Calculated properties

Ca2 Cd1 Cl8 Pb1 (P2/m, #10) by r2SCAN+rVV10 → ⟨q<sub>Bader</sub>⟩(Ca) 1.61 e, ⟨q<sub>Bader</sub>⟩(Pb) 1.36 e, ⟨q<sub>Bader</sub>⟩(Cd) 1.26 e, ⟨q<sub>Bader</sub>⟩(Cl) -0.73 e
C6H20N6O8Pt (P-1) by r2SCAN+rVV10 → ⟨q<sub>Bader</sub>⟩(Pt) 0.79 e, ⟨q<sub>Bader</sub>⟩(C) 0.20 e, ⟨q<sub>Bader</sub>⟩(O) -0.63 e, ⟨q<sub>Bader</sub>⟩(N) -0.31 e, ⟨q<sub>Bader</sub>⟩(H) 0.24 e
C1 Ge2 Sc2 V2 (I4/mmm, #139) by r²SCAN → ⟨q<sub>Bader</sub>⟩(Sc) 1.56 e, ⟨q<sub>Bader</sub>⟩(V) 1.09 e, ⟨q<sub>Bader</sub>⟩(Ge) -1.68 e, ⟨q<sub>Bader</sub>⟩(C) -1.93 e
Nb1 W2 (P-3m1, #164) by r²SCAN → ⟨q<sub>Bader</sub>⟩(Nb) 0.68 e, ⟨q<sub>Bader</sub>⟩(W) -0.34 e
BiReO4 (Cmcm) by r²SCAN → ⟨q<sub>Bader</sub>⟩(Bi) 1.98 e, ⟨q<sub>Bader</sub>⟩(Re) 2.60 e, ⟨q<sub>Bader</sub>⟩(O) -1.14 e
Ca2 La3 Pd2 (C2/m, #12) by r²SCAN → ⟨q<sub>Bader</sub>⟩(Ca) 1.17 e, ⟨q<sub>Bader</sub>⟩(La) 0.61 e, ⟨q<sub>Bader</sub>⟩(Pd) -2.09 e
Eu2 H6 Os1 (Fm-3m, #225) by r²SCAN → ⟨q<sub>Bader</sub>⟩(Eu) 1.45 e, ⟨q<sub>Bader</sub>⟩(Os) 0.00 e, ⟨q<sub>Bader</sub>⟩(H) -0.48 e
ZrNi15Ge4 (P4/mmm) by r²SCAN → ⟨q<sub>Bader</sub>⟩(Zr) 1.55 e, ⟨q<sub>Bader</sub>⟩(Ni) -0.16 e, ⟨q<sub>Bader</sub>⟩(Ge) 0.21 e
C<sub>16</sub>H<sub>20</sub>N<sub>2</sub>O<sub>6</sub> (P-1, #2) by r2SCAN+rVV10 → ⟨q<sub>Bader</sub>⟩(C) 0.31 e, ⟨q<sub>Bader</sub>⟩(H) 0.14 e, ⟨q<sub>Bader</sub>⟩(O) -1.06 e, ⟨q<sub>Bader</sub>⟩(N) -0.75 e
Ag4 F7 Li1 (P1, #1) by r²SCAN → ⟨q<sub>Bader</sub>⟩(Li) 0.92 e, ⟨q<sub>Bader</sub>⟩(Ag) 1.01 e, ⟨q<sub>Bader</sub>⟩(F) -0.71 e
Ta3C2 (P-3m1) by r²SCAN → ⟨q<sub>Bader</sub>⟩(Ta) 1.34 e, ⟨q<sub>Bader</sub>⟩(C) -2.00 e
CeP (Pm-3m) by r²SCAN → ⟨q<sub>Bader</sub>⟩(Ce) 1.50 e, ⟨q<sub>Bader</sub>⟩(P) -1.50 e
Gd1 N3 W1 (P2<sub>1</sub>/m, #11) by r²SCAN → ⟨q<sub>Bader</sub>⟩(Gd) 2.05 e, ⟨q<sub>Bader</sub>⟩(W) 2.55 e, ⟨q<sub>Bader</sub>⟩(N) -1.53 e
Cd1 Cl6 In1 Na1 (P-31c, #163) by r2SCAN+rVV10 → ⟨q<sub>Bader</sub>⟩(Na) 0.89 e, ⟨q<sub>Bader</sub>⟩(Cd) 1.23 e, ⟨q<sub>Bader</sub>⟩(In) 1.76 e, ⟨q<sub>Bader</sub>⟩(Cl) -0.65 e
Mg5 Rh3 (I4/mmm, #139) by r²SCAN → ⟨q<sub>Bader</sub>⟩(Mg) 1.52 e, ⟨q<sub>Bader</sub>⟩(Rh) -2.53 e
Mn3 Mo1 Sc2 (C2/m, #12) by r²SCAN → ⟨q<sub>Bader</sub>⟩(Sc) 1.44 e, ⟨q<sub>Bader</sub>⟩(Mo) -1.13 e, ⟨q<sub>Bader</sub>⟩(Mn) -0.59 e
Y2Au3Si2 (C2/m) by r²SCAN → ⟨q<sub>Bader</sub>⟩(Y) 1.72 e, ⟨q<sub>Bader</sub>⟩(Au) -0.99 e, ⟨q<sub>Bader</sub>⟩(Si) -0.24 e
Lu2Co3Ga9 (Cmcm) by r²SCAN → ⟨q<sub>Bader</sub>⟩(Lu) 1.55 e, ⟨q<sub>Bader</sub>⟩(Co) -0.58 e, ⟨q<sub>Bader</sub>⟩(Ga) -0.15 e
Ba4PtF (Cmcm) by r²SCAN → ⟨q<sub>Bader</sub>⟩(Ba) 0.70 e, ⟨q<sub>Bader</sub>⟩(Pt) -1.87 e, ⟨q<sub>Bader</sub>⟩(F) -0.92 e
Cu1 Mo3 Na4 O12 (P-1, #2) by r2SCAN+U → ⟨q<sub>Bader</sub>⟩(Na) 0.90 e, ⟨q<sub>Bader</sub>⟩(Cu) 1.31 e, ⟨q<sub>Bader</sub>⟩(Mo) 2.75 e, ⟨q<sub>Bader</sub>⟩(O) -1.10 e
Al1 Y3 Zn2 (P4/mmm, #123) by r²SCAN → ⟨q<sub>Bader</sub>⟩(Y) 1.44 e, ⟨q<sub>Bader</sub>⟩(Zn) -1.43 e, ⟨q<sub>Bader</sub>⟩(Al) -1.46 e
BaIrIn4 (Pmma) by r²SCAN → ⟨q<sub>Bader</sub>⟩(Ba) 1.19 e, ⟨q<sub>Bader</sub>⟩(Ir) -1.40 e, ⟨q<sub>Bader</sub>⟩(In) 0.05 e
Pd3InSb8 (R-3) by r2SCAN+rVV10 → ⟨q<sub>Bader</sub>⟩(Pd) -0.53 e, ⟨q<sub>Bader</sub>⟩(In) 0.37 e, ⟨q<sub>Bader</sub>⟩(Sb) 0.15 e
Pt12In3Bi (P4/mmm) by r²SCAN → ⟨q<sub>Bader</sub>⟩(Pt) -0.38 e, ⟨q<sub>Bader</sub>⟩(In) 1.14 e, ⟨q<sub>Bader</sub>⟩(Bi) 1.07 e